Within HSE06, Ca2TeSe (R-3m) is found to have an ε_inf of 5.46, a refractive index of 2.34, a linear birefringence of 0.010, a R (below Eg) of 0.160 and an electronic polarisability of 16.4 Å³ per formula unit.